Formula, Symmetry, System, Method, Valence band maximum below the vacuum level [eV]
Ag2SnTe2S, Cmc21, "(100) surface, ending in Te over Ag, from the bulk band edges", r2SCAN+rVV10, 5.1